First-principles data

Task: estimate the transition-state theory on optB88-vdW//r²SCAN+rVV10 result for the reaction Ru(tmm)(CO)3 → Ru(tmm)(CO)2* + CO* (Ru(tmm)(CO)3 = tricarbonyl(trimethylenemethane)ruthenium) at a full inhibitor layer of 1,3-dimethylimidazol-2-ylidene (bound by IMe → C5H7N2* + ½ H2; 3.4 per nm²) on clean TiN(100) surface (at a gas pressure of 10 Pa, in a 1.78 nm² simulation cell) (remark: not checked against measurements; a product has no bond to the surface, and might desorb; an unconfirmed saddle; its electronic state is in doubt; with estimated vibrations).
Answer: log10(k_rev/s⁻¹) at 250 °C 5.3

Task: estimate the transition-state theory on optB88-vdW//r²SCAN+rVV10 result for the reaction C6H5S* + H2 → PhSH + H* at a full inhibitor layer of benzenethiol (bound by PhSH → C6H5S* + ½ H2; 5.4 per nm²) on clean Cu(111) (at a gas pressure of 10 Pa, in a 1.48 nm² simulation cell) (remark: r2SCAN+rVV10 missed its lab check on layers' densities and losses; a higher saddle may lie on the way; may be too slow, as its settled product isn't used).
Answer: log10(k_rev/s⁻¹) at 250 °C 6.4 and log10 of the reaction probability at 250 °C -11.7

Task: estimate the transition-state theory on optB88-vdW//r²SCAN+rVV10 result for the reaction Ru(acac)2(CO)2 → Ru(acac)2(CO)* + CO* (Ru(acac)2(CO)2 = bis(acetylacetonato)dicarbonylruthenium) at a full inhibitor layer of acetylacetone (enol) (bound by Hacac → C5H7O2* + ½ H2; 2.5 per nm²) on clean Ru(0001) (at a gas pressure of 10 Pa, in a 1.57 nm² simulation cell) (remark: not checked against measurements; a higher saddle may lie on the way; from a constrained structure, not a true saddle; other bonds change too; with estimated vibrations).
Answer: log10(k_rev/s⁻¹) at 250 °C 11.4

Task: estimate the transition-state theory on r²SCAN+rVV10 result for the reaction C2H5S* → C2H5* + S* at a full inhibitor layer of diethyl sulfide (bound by Et2S → C2H5S* + C2H5*; 2.7 per nm²) on bare W(110) (1.48 nm² cell) (remark: this method missed its lab check on layers' densities and losses; the products may lie far above their lowest places; with estimated vibrations).
Answer: log10(k_rev/s⁻¹) at 250 °C 2.0